{"formula": "low-density a-InGaZnO4 model with ρ = 5.24 g·cm⁻³", "case": "O atom (neighbours Ga at 1.88 Å (which has 4 O), Ga at 1.90 Å (4 O), Zn at 1.98 Å (4 O)), defect-free, quenched sample 2, 1 eV broadening, energy scale calibrated to ZnO's measured peak", "xc": "r²SCAN with half a core hole", "remark": "not checked against measurements; a learned potential made the glass", "peak absorption cross section at the oxygen K edge (1st peak out of 2) [Mb]": 1.03, "cross section at the 2nd of 2 maxima in the O K-edge NEXAFS [Mb]": 1.11}